{"compound": "tetragonal Al3BiTe2", "space_group": "I4/mmm", "method": "AM05", "formation energy [eV/atom]": -0.06}